Calculations on the added Zr atom (originally bonded to 6 F) carrying 3 HCOO (the surface has 3 F fewer) on β-ZrF4(100) with one added ZrF4 unit (1.54 nm² cell) with r2SCAN+rVV10 yield a Bader charge of the Zr atom of 2.84 e, a total Bader charge of the ligands of -1.94 e, an outward displacement of the Zr atom of 0.23 Å, a length of the Zr atom's shortest bond to the surface of 2.05 Å and a number of the Zr atom's remaining bonds to the surface of 3.
Calculations on a top Zr atom (originally bonded to 6 F; already out on the surface, 6.4 Å from its lattice site) carrying 3 H (the surface has 3 F fewer) on fluorinated (-111)-oriented slab of monoclinic ZrO2 with 18.0 × 10¹⁴ fluorine atoms per cm² (with surface reconstruction, 1.33 nm² surface cell) with r2SCAN+rVV10 (remark: includes a rearrangement of the surface; the surface has many rebuilt forms, and lower ones may exist; the surface is metastable, as it has a lower form) yield a Bader charge of the Zr atom of 2.64 e, a total Bader charge of the ligands of -1.73 e, an outward displacement of the Zr atom of -2.89 Å, a length of the Zr atom's shortest bond to the surface of 2.01 Å and a number of the Zr atom's remaining bonds to the surface of 4.
With r2SCAN+rVV10, we obtain for a top Zr atom (originally bonded to 6 F) carrying 1 en (en = ethylenediamine) on β-ZrF4 (100) surface (surface area of 1.54 nm² per cell) a Bader charge of the Zr atom of 2.82 e, a total Bader charge of the ligands of 0.29 e, an outward displacement of the Zr atom of 0.10 Å, a length of the Zr atom's shortest bond to the surface of 2.12 Å and a number of the Zr atom's remaining bonds to the surface of 5.